Simulation summary

With r²SCAN+rVV10, we obtain for NiBa2As3 (Fmmm, no. 69) a colour CIELAB (L*) of 71, a colour CIELAB (a*) of -3, a colour CIELAB (b*) of 6 and a colour CIELAB (C*) of 7.
With r²SCAN+rVV10 shifted to the HSE06 gap, we obtain for C10H19N2O4P (P21) a refractive index at long wavelengths of 1.57, an electronic permittivity of 2.48, a refractive index at 589 nm of 1.59, a birefringence at long wavelengths of 0.071, a birefringence at 589 nm of 0.074 and a Abbe number of 64.
Calculations on K4BaNp3O12 (Im-3m) with r²SCAN yield a sizes of spin moments (with spin-orbit coupling, Np) of 0.86 μB.
With HSE06, we obtain for Al2Si2O9H4 (Cc, no. 9) a computed band gap of 7.14 eV.